DFT results

Within r²SCAN+rVV10, monoclinic lithium tetraiodogallate (#14) is found to have a ΔE_hull of 0.0 meV per atom, an E_coh per atom of 2.59 eV per atom, a D_calc of 4.50 g cm⁻³ and a ΔHf (incl. SOC) of -0.831 eV per atom. Within r2SCAN, monoclinic KCuCoSe₃ (#11) is found to have an average interband contribution to Im(ε) in the 800–2500 nm range of 7.4. Within HSE06, monoclinic Zr₂TiSe₄ (#12) is found to have a theoretical VBM–CBM gap of 0.00 eV. Ba3CaBi6Se13 (P21/m) was studied in r²SCAN+rVV10, where its occupied Se 4p band center relative to the valence band maximum equals -2.08 eV. monoclinic CrTiSe₄ (#10) was studied in r²SCAN+rVV10, where its saturation magnetization equals 0.22 T and its electron spin polarisation at εF equals 48 %. Within r2SCAN, TaVSi (P-62m) is found to have a principal component of the electric field gradient at the tantalum site of 11.2 ×10²¹ V/m², a tantalum electric field gradient (EFG) asymmetry parameter of 0.39, a magnitude of the Ta quadrupole coupling constant of 861 MHz, a position of the highest-frequency peak in the tantalum NQR spectrum of 182 MHz, a principal component of the electric field gradient at the vanadium site of 2.51 ×10²¹ V/m² and a vanadium electric field gradient (EFG) asymmetry parameter of 0.53. Within r2SCAN, triclinic NiRhSe₆ (#2) is found to have an effective mass of holes at 4° to the bc-plane normal of 1.6 m_0, an effective mass of holes in a direction inclined at 20° to [011] of 3.0 m_0 and a mh* (19° from b) of 7.8 m_0. Within r²SCAN+rVV10, monoclinic As₂Te₅ (#12) is found to have a C46 of -12.3 GPa.